Calculated properties

O vacancy with added H and F near the interface of monoclinic HfO2(001) on amorphous SiO2, 0.2 Å into the monoclinic HfO2 from interface 1 by DFT (r2SCAN) (remark: one site in one model; a metastable level in HSE06; includes a wider rearrangement of the stack; the same calculation in HSE06 missed its lab check) → CTL (+2/+1) relative to the m-HfO₂ VBM 4.01 eV, CTL (-1/-2) relative to the m-HfO₂ VBM 4.36 eV